Formula; Case; Method; Remark; Packing density with the lowest energy per molecule (out of 2.25 and 4.51) [molecules/nm²]
(-111) face of bare monoclinic ZrO2; ordered monolayer of the carboxylic acid C13H10O2 (R-COOH → RCOO* + H*, R = biphenyl-4-yl, H* on a surface anion); optB88-vdW on rev-vdW-DF2 geometries; this kind of calculation missed its lab check; 2.25